DFT results

We ran DFT-LDA on neutral interstitial Ca in Ca2AlO4 (space group I4/mmm, tetragonal) (pure-element reservoirs, 35-atom supercell) (remark: doubtful: it includes the strain energy of another functional's geometry) and found that its formation energy E_f is -4.41 eV.
We ran SevenNet-0 (machine-learned potential) on a neutral vacancy on the Na sublattice in NaAuS2O8 (space group P21/c, monoclinic) (pure-element reservoirs, 48-atom supercell) and found that its formation energy E_f is 4.95 eV.
When a neutral Al vacancy (next to 4 P) in GaAl2P2Sb (space group Imm2) (30-atom cell, from the pure elements) is calculated with DFT-LDA (remark: doubtful: it includes the strain energy of another functional's geometry), the formation energy E_f is 4.39 eV.
When neutral F in an interstitial position in TiPt3Se8 (space group P-3m1, trigonal) (pure-element reservoirs, 36-atom supercell) is calculated with PET-MAD-S 1.6 (machine-learned potential) (remark: doubtful: it includes the strain energy of another functional's geometry), the formation energy E_f is -1.80 eV.
When a neutral vacancy on the Se sublattice (site 7 of 7) in ordered InSe0.875S0.125 (space group P3m1, trigonal) (pure-element reservoirs, 48-atom supercell) is calculated with GAM (remark: doubtful: it includes the strain energy of another functional's geometry), the formation energy E_f is 1.54 eV.
When a neutral vacancy on the Pd sublattice in BaCa3Pd (space group I4mm, tetragonal) (pure-element reservoirs, 25-atom supercell) is calculated with HSE06 hybrid DFT (remark: doubtful: it includes the strain energy of another functional's geometry), the formation energy E_f is 1.78 eV.
We ran HSE06 hybrid DFT on a neutral vacancy on the O sublattice (next to 1 V) in Y2VAsO8 (space group I-4m2, tetragonal) (pure-element reservoirs, 36-atom supercell) (remark: doubtful: it includes the strain energy of another functional's geometry) and found that its formation energy E_f is 5.20 eV.
When neutral Al on the Ir site in Zr3Ir2RhAl3 (space group P31m, trigonal) (pure-element reservoirs, 27-atom supercell) is calculated with r2SCAN meta-GGA, the formation energy E_f is 1.43 eV.